Calculations on Pt$_{3}$Ru$_{2}$ (space group No. 166) with DFT-r2SCAN yield a real dielectric function ε$_{1}$(633 nm) of -36 and a dielectric loss factor ε″ at 633 nm wavelength of 31.
With DFT-r2SCAN, we obtain for Ba$_{3}$In$_{2}$Sn$_{4}$Zn$_{2}$ (space group No. 164) a real dielectric function ε$_{1}$(633 nm) of 6.8 and a dielectric loss factor ε″ at 633 nm wavelength of 19.
Calculations on La6ZnN2 (space group I4/mmm) with r2SCAN+rVV10 yield a real dielectric function ε$_{1}$(633 nm) of -10 and a dielectric loss factor ε″ at 633 nm wavelength of 12.
Calculations on CuTaZn (space group No. 107) with DFT-r2SCAN yield a real dielectric function ε$_{1}$(633 nm) of -1.9 and a dielectric loss factor ε″ at 633 nm wavelength of 11.
Calculations on Al$_{8}$Ir$_{4}$Sc$_{3}$ (space group No. 225) with DFT-r2SCAN yield a real dielectric function ε$_{1}$(633 nm) of 4.9 and a dielectric loss factor ε″ at 633 nm wavelength of 13.
Calculations on Br$_{5}$Na$_{2}$Sn (space group No. 63) with r2SCAN+rVV10 yield a real dielectric function ε$_{1}$(633 nm) of 3.8 and a dielectric loss factor ε″ at 633 nm wavelength of 1.1.
Calculations on Ga$_{9}$Ir$_{2}$La$_{3}$ (space group No. 71) with DFT-r2SCAN yield a real dielectric function ε$_{1}$(633 nm) of 1.2 and a dielectric loss factor ε″ at 633 nm wavelength of 24.
With DFT-r2SCAN, we obtain for BaGaPdZn$_{2}$ (space group No. 44) a real dielectric function ε$_{1}$(633 nm) of -9.6 and a dielectric loss factor ε″ at 633 nm wavelength of 13.
With r2SCAN+rVV10, we obtain for Bi$_{4}$La$_{5}$Te (space group No. 71) a real dielectric function ε$_{1}$(633 nm) of 10 and a dielectric loss factor ε″ at 633 nm wavelength of 10.
With DFT-r2SCAN, we obtain for LaSc2In3 (space group P4/mmm) a real dielectric function ε$_{1}$(633 nm) of -2.1 and a dielectric loss factor ε″ at 633 nm wavelength of 20.
Calculations on NdMo6S8 (space group R-3) with DFT-r2SCAN yield a real dielectric function ε$_{1}$(633 nm) of 19 and a dielectric loss factor ε″ at 633 nm wavelength of 12.
With DFT-r2SCAN, we obtain for SrPd2AuGe (space group P4/nmm) a real dielectric function ε$_{1}$(633 nm) of -5.3 and a dielectric loss factor ε″ at 633 nm wavelength of 19.
With DFT-r2SCAN, we obtain for HfTi2InB (space group P4/mmm) a real dielectric function ε$_{1}$(633 nm) of 17 and a dielectric loss factor ε″ at 633 nm wavelength of 18.
With DFT-r2SCAN, we obtain for ZrIr3Si2 (space group C2/m) a real dielectric function ε$_{1}$(633 nm) of 8.9 and a dielectric loss factor ε″ at 633 nm wavelength of 19.
Calculations on MgSnSr (space group No. 186) with DFT-r2SCAN yield a real dielectric function ε$_{1}$(633 nm) of 15 and a dielectric loss factor ε″ at 633 nm wavelength of 47.
With DFT-r2SCAN, we obtain for InNiPtZr (space group No. 216) a real dielectric function ε$_{1}$(633 nm) of 3.4 and a dielectric loss factor ε″ at 633 nm wavelength of 16.
With DFT-r2SCAN, we obtain for Ir$_{2}$Te$_{2}$Y$_{7}$ (space group No. 44) a real dielectric function ε$_{1}$(633 nm) of 1.1 and a dielectric loss factor ε″ at 633 nm wavelength of 12.
With DFT-r2SCAN, we obtain for CaLaAu2Zn2 (space group P-3m1) a real dielectric function ε$_{1}$(633 nm) of -7.9 and a dielectric loss factor ε″ at 633 nm wavelength of 11.
With DFT-r2SCAN, we obtain for Au$_{5}$Cu$_{6}$In (space group No. 65) a real dielectric function ε$_{1}$(633 nm) of -12 and a dielectric loss factor ε″ at 633 nm wavelength of 4.6.
With DFT-r2SCAN, we obtain for Ga$_{3}$Y$_{2}$Zn$_{5}$ (space group No. 72) a real dielectric function ε$_{1}$(633 nm) of -0.15 and a dielectric loss factor ε″ at 633 nm wavelength of 19.
With DFT-r2SCAN, we obtain for YCo6Si6 (space group P6/mmm) a real dielectric function ε$_{1}$(633 nm) of 0.09 and a dielectric loss factor ε″ at 633 nm wavelength of 10.
Calculations on Co$_{4}$TaZn (space group No. 216) with DFT-r2SCAN yield a real dielectric function ε$_{1}$(633 nm) of -3.4 and a dielectric loss factor ε″ at 633 nm wavelength of 24.
Calculations on RhSi$_{3}$V$_{12}$ (space group No. 47) with DFT-r2SCAN yield a real dielectric function ε$_{1}$(633 nm) of -5.7 and a dielectric loss factor ε″ at 633 nm wavelength of 32.
Calculations on AgSSe (space group No. 10) with DFT-r2SCAN yield a real dielectric function ε$_{1}$(633 nm) of -0.38 and a dielectric loss factor ε″ at 633 nm wavelength of 3.8.